Simulation summary

Within DD-PBE0 on HSE06 geometries, Ca on Al's site next to Zn on Al's site in wurtzite AlN in P63mc (charge 0, spin 1, about C1 symmetry, nucleus: Al with 4 N at 1.86 to 1.90 Å, 1.9 Å from the atom with the most spin, the higher in isotropic coupling's size of 2 such) (remark: the isotropic part lacks core polarization) is found to have an isotropic component of the aluminum-27 hyperfine interaction of -13.7 MHz and an axial part b of the aluminum-27 hyperfine interaction (A∥ = A_iso + 2b) of 0.38 MHz.

Within DD-PBE0 on HSE06 geometries, the complex formed by a lanthanum atom occupying an aluminum lattice site and a magnesium atom occupying an aluminum lattice site (La(Al)–Mg(Al)) in sapphire (Al2O3) (charge 0, spin 1/2, about C1 symmetry, nucleus: Al with 6 O at 1.79 to 2.00 Å, 1.97 Å from the atom with the most spin) (remark: the isotropic part lacks core polarization) is found to have an isotropic component of the aluminum-27 hyperfine interaction of -15.5 MHz and an axial part b of the aluminum-27 hyperfine interaction (A∥ = A_iso + 2b) of 0.55 MHz.